Calculated properties

Y₂CO (R-3m, no. 166); PBE; volume per atom: 15.4 Å³ per atom
NiAl₇ (I4/mmm, no. 139), +2.4% biaxial strain in the (001) plane; PBEsol; volume per atom: 15.5 Å³ per atom
Ti₅CN₄ (R-3m, no. 166); PBEsol; volume per atom: 9.4 Å³ per atom
RhPt₂ (P-3m1, no. 164); CHGNet 0.3.0 (machine-learned potential); volume per atom: 15.2 Å³ per atom
ordered Cd₀.₂₅Zn₀.₇₅S₀.₇₅Se₀.₂₅ (Pm, no. 6), +0.5% biaxial strain in the (001) plane; Stillinger-Weber (force field); volume per atom: 22.0 Å³ per atom
SnVN₂ (R-3m, no. 166); PBE; volume per atom: 12.5 Å³ per atom
Mg2TeS (P4/mmm); PBE; volume per atom: 22.5 Å³ per atom
CoAl₃ (P4/mmm, no. 123); PET-OMat-S (machine-learned potential); volume per atom: 13.8 Å³ per atom